ZB GaAs, (Vac_Ga–B_Ga) defect complex, charge -2, spin 1/2, about Cs symmetry, nucleus: As with 1 B at 2.13 Å and 2 Ga at 2.50 Å, with the most spin by HSE06 (remark: the isotropic part lacks core polarization; in a test radical the isotropic part was over 25% off the all-electron value) -> isotropic ⁷⁵As hyperfine coupling a 294 MHz, axial ⁷⁵As hyperfine coupling b (A∥ = a + 2b) 191 MHz